DFT results

PBEsol0 predicts that MgLi2SnS4 [I-42m] has a computed band gap of 3.96 eV. r2SCAN predicts that SnSi$_7$C$_3$Ge$_5$ [R3m] has a density of states N(E) averaged over approximately E$_F$ ± 0.4 eV of 0.087 states/eV per atom. r2SCAN gives Sc$_2$CrAuC [Cmmm] (magnetic ordering: UUD) (remark: doubtful) a relative energy (ferromagnetic start = 0) of 21.52 meV per Cr atom. PBEsol gives Pd$_6$NiBi [P4/mmm] a cell volume per atom of 15.2 Å³ per atom.